Simulation summary

## zincblende gallium arsenide [F-43m, No. 216], iridium substitutional on gallium, charge +2, atom: As with 1 Ir at 2.37 Å and 3 Ga at 2.52 Å, 2.4 Å from the defect
HSE06 ΔSCF on r2SCAN geometries results
remark: such values missed their lab check; one k-point can split like atoms by about 0.3 eV
As 3d BE shift vs. pristine crystal: 0.82 eV